gaseous GaC13H27O2 in the saturated vapor over solid Ga2(C5H9O2)2(C4H9)4 (C5H9O2 has SMILES [O-]CC1CCCO1, C4H9 has SMILES [CH2-]C(C)C), molecular crystal, space group P-1, 1 formula unit per primitive cell, hypothetical packing copied from the Al analogue
functional: PBE0-D4//rev-vdW-DF2
remark: the same calculation in rev-vdW-DF2 missed its lab check on differences between like compounds; melting and decomposition are ignored; this method overstates metal-organics' vapor pressures, on average over tenfold
mole fraction (at the temperature where the vapor pressure is 1 Torr): 0.0010

gaseous LaC14H19O in the saturated vapor over solid La2(OtBu)2(C5H5)4, molecular crystal, space group P21/c, 2 formula units per primitive cell, hypothetical packing copied from the Er analogue
functional: r2SCAN-D4//rev-vdW-DF2
remark: the same calculation in rev-vdW-DF2 missed its lab check on differences between like compounds; melting and decomposition are ignored; this method overstates metal-organics' vapor pressures, on average over tenfold; a very soft mode may overstate the entropy and pressure
mole fraction (at the temperature where the vapor pressure is 1 Torr): 0.034

gaseous GaC6H16NO in the saturated vapor over solid Ga2(C2H6NO)2(Et)4 (C2H6NO has SMILES NCC[O-]), molecular crystal, space group P21/c, 2 formula units per primitive cell, hypothetical packing copied from the Al analogue
functional: rev-vdW-DF2
remark: this method missed its lab check on differences between like compounds; melting and decomposition are ignored; this method overstates metal-organics' vapor pressures, on average over tenfold; the molecule's bonding changes as it leaves the crystal; this functional's sublimation energies depend on the pseudopotentials
mole fraction (at the temperature where the vapor pressure is 1 Torr): 0.49

gaseous AgC10H17N2 in the saturated vapor over solid Ag4(C10H17N2)4 (C10H17N2 has SMILES CC1(C)CC2CC(C)(C)[N-]C2=N1), molecular crystal, space group Fddd, 2 formula units per primitive cell, an ordered model of a disordered crystal
functional: r2SCAN+rVV10//rev-vdW-DF2
remark: the same calculation in rev-vdW-DF2 missed its lab check on differences between like compounds; melting and decomposition are ignored
mole fraction (at the temperature where the vapor pressure is 1 Torr): 4.3e-11

gaseous CeC16H36O4 in the saturated vapor over solid Ce2(OtBu)8, molecular crystal, space group P21/c, 2 formula units per primitive cell
functional: PBE0-D4//rev-vdW-DF2
remark: the same calculation in rev-vdW-DF2 missed its lab check on differences between like compounds; melting and decomposition are ignored; this method overstates metal-organics' vapor pressures, on average over tenfold; a very soft mode may overstate the entropy and pressure
mole fraction (at the temperature where the vapor pressure is 1 Torr): 1

gaseous YC14H19O in the saturated vapor over solid Y2(OtBu)2(C5H5)4, molecular crystal, space group P21/c, 2 formula units per primitive cell, hypothetical packing copied from the Er analogue
functional: PBE0-D4//rev-vdW-DF2
remark: the same calculation in rev-vdW-DF2 missed its lab check on differences between like compounds; melting and decomposition are ignored; this method overstates metal-organics' vapor pressures, on average over tenfold; a very soft mode may overstate the entropy and pressure
mole fraction (at the temperature where the vapor pressure is 1 Torr): 0.52

gaseous Ho(O2CtBu)3 in the saturated vapor over solid Ho(O2CtBu)3, chain structure, space group P63/m, an ordered model of a disordered crystal
functional: rev-vdW-DF2
remark: this method missed its lab check on differences between like compounds; melting and decomposition are ignored; this method overstates metal-organics' vapor pressures, on average over tenfold; the volume may be wrong, to judge by measurements; a very soft mode may overstate the entropy and pressure; this functional's sublimation energies depend on the pseudopotentials
mole fraction (at the temperature where the vapor pressure is 1 Torr): 0.95

gaseous InC7H16N in the saturated vapor over solid In2(C5H10N)2(Me)4 (C5H10N has SMILES [NH-]C1CCCC1), molecular crystal, space group P21, hypothetical packing copied from the Al analogue
functional: r2SCAN-D4//rev-vdW-DF2
remark: the same calculation in rev-vdW-DF2 missed its lab check on differences between like compounds; melting and decomposition are ignored; this method overstates metal-organics' vapor pressures, on average over tenfold; the real compound may be bridged, and far less volatile
mole fraction (at the temperature where the vapor pressure is 1 Torr): 5.3e-09

gaseous Zr2(thd)2(OiPr)6 in the saturated vapor over solid Zr2(thd)2(OiPr)6, molecular crystal, space group P-1, 1 formula unit per primitive cell, an ordered model of a disordered crystal
functional: r2SCAN+rVV10//rev-vdW-DF2
remark: the same calculation in rev-vdW-DF2 missed its lab check on differences between like compounds; melting and decomposition are ignored; a very soft mode may overstate the entropy and pressure
mole fraction (at the temperature where the vapor pressure is 1 Torr): 0.19